Calculated properties

[DFT-PBE] Zr2PbBaO6 (#123), (001) in-plane biaxial strain of -0.5%: strain normal to the (001) plane = 0.292 %
[DFT-PBEsol] Na2Mg5Sn3 (I4/mmm), +0.75% biaxial strain in the (001) plane: strain normal to the (001) plane = -0.963 %
[DFT (LDA)] TaNb3Co8 (P-4m2), -3% biaxial strain in the (001) plane: strain normal to the (001) plane = 3.169 %
[DFT-PBE] ordered W0.5Mo0.5O3 (#99), (001) in-plane biaxial strain of -1.2%: strain normal to the (001) plane = 1.883 %
[DFT-PBE] white tin (Sn), (001) in-plane biaxial strain of +3%: strain normal to the (001) plane = -1.843 %
[DFT-PBEsol] Zr4CAs4 (#139), (001) in-plane biaxial strain of +1.5%: strain normal to the (001) plane = -1.954 %
[DFT-PBEsol] InSc2Y2N5 (#139), (001) in-plane biaxial strain of -1.6%: strain normal to the (001) plane = 1.022 %
[DFT-PBEsol] HfZrN2 (P4mm), -1% biaxial strain in the (001) plane: strain normal to the (001) plane = 0.373 %
[DFT-PBE] Co10B4CTe (I422), -1% biaxial strain in the (001) plane: strain normal to the (001) plane = 0.966 %
[DFT-PBEsol] ordered PbS0.2Te0.8 (#139), (001) in-plane biaxial strain of +1%: strain normal to the (001) plane = -0.115 %
[DFT-PBEsol] TiCuKN2 (#115), (001) in-plane biaxial strain of +1%: strain normal to the (001) plane = -0.413 %
[DFT-PBEsol] SrPbZr2O6 (I-42m), +3% biaxial strain in the (001) plane: strain normal to the (001) plane = -1.613 %
[DFT-PBE] scheelite-type ZrSiO4, (001) in-plane biaxial strain of +1%: strain normal to the (001) plane = -0.924 %
[DFT-PBE] Li6SiWTe8 (P-42m), +0.8% biaxial strain in the (001) plane: strain normal to the (001) plane = -0.207 %
[DFT-PBE] AuNa5O2S (#123), (001) in-plane biaxial strain of -1.6%: strain normal to the (001) plane = 0.773 %
[DFT-PBE] Au2NiO4 (#88), (001) in-plane biaxial strain of -0.5%: strain normal to the (001) plane = 0.476 %
[DFT (LDA)] La2AuCoSb4 (P-4m2), +0.75% biaxial strain in the (001) plane: strain normal to the (001) plane = -0.981 %
[DFT-PBEsol] Ag3Na3O2I2 (#115), (001) in-plane biaxial strain of -1%: strain normal to the (001) plane = 1.067 %
[DFT-r2SCAN] Pt3Co2Si10 (#139), (001) in-plane biaxial strain of +2.4%: strain normal to the (001) plane = -2.927 %
[DFT-PBE] La2AuZn (P4/mmm), +2.4% biaxial strain in the (001) plane: strain normal to the (001) plane = -2.721 %
[DFT-r2SCAN] TiBaO3 (#87), (001) in-plane biaxial strain of +2%: strain normal to the (001) plane = -1.410 %
[DFT-PBE] ordered In0.125Ga0.75Al0.125N (#111), (001) in-plane biaxial strain of -1.2%: strain normal to the (001) plane = 1.261 %
[DFT-PBEsol] IrO2 (P42/mnm), +0.75% biaxial strain in the (001) plane: strain normal to the (001) plane = -0.497 %
[DFT-PBEsol] Nb3Sr2BaO9 (#123), (001) in-plane biaxial strain of -0.75%: strain normal to the (001) plane = 0.486 %
[DFT (LDA)] Mg2Co3Ni3C2 (P-4m2), -1.5% biaxial strain in the (001) plane: strain normal to the (001) plane = 0.884 %
[DFT-PBEsol] Ru2Sr3O5Br2 (#139), (001) in-plane biaxial strain of +3%: strain normal to the (001) plane = -6.254 %
[DFT-PBEsol] Ni2La2Mg (#127), (001) in-plane biaxial strain of +2%: strain normal to the (001) plane = -2.309 %
[DFT-PBE] ZrPbO3 (#99), (001) in-plane biaxial strain of -2.25%: strain normal to the (001) plane = 4.192 %
[DFT-PBE] TiSnBa2O6 (#123), (001) in-plane biaxial strain of +0.8%: strain normal to the (001) plane = -0.547 %
[DFT-PBEsol] Pb4C3Ge (#115), (001) in-plane biaxial strain of -1.5%: strain normal to the (001) plane = 1.869 %
[DFT (LDA)] MoB (I41/amd), -2.4% biaxial strain in the (001) plane: strain normal to the (001) plane = 1.790 %
[DFT (LDA)] AlBN2 (#115), (001) in-plane biaxial strain of -1.2%: strain normal to the (001) plane = 0.790 %